A neutral Ge vacancy (next to 4 Ni, 4 Pd and 1 Si) in PdNi2Ge2Si (P4mm) (24-atom cell, from the pure elements) was studied in optPBE-vdW (remark: doubtful: it includes the strain energy of another functional's geometry), where its ΔE$_f$ equals -0.4 eV. Within PET-OMat-S (machine-learned potential), a neutral vacant antimony site (next to 1 Al and 3 Ga) in ordered Ga$_{0.5}$Al$_{0.5}$As$_{0.25}$Sb$_{0.75}$ (P3m1) (vs. pure elements, 32 atoms/cell) (remark: doubtful) is found to have a ΔE$_f$ of 2.7 eV. Neutral phosphorus on the cadmium site in Li$_4$CdP$_2$ (R$\bar{3}$m) (vs. pure elements, 28 atoms/cell) was studied in SCAN (remark: doubtful: it includes the strain energy of another functional's geometry), where its ΔE$_f$ equals 0.5 eV. A neutral vacant silicon site (site 6 of 6) in Sn$_2$Si$_6$C$_5$Ge$_3$ (Pm) (vs. pure elements, 32 atoms/cell) was studied in PBEsol, where its ΔE$_f$ equals 0.1 eV.